RPBE at r²SCAN's lattice gives C_{O} in monoclinic hafnium oxide (P21/c) (charge +4, at a 3-fold site of O, C1 symmetry) a mean C–O distance (defect C to 2 O neighbours) of 1.323 Å.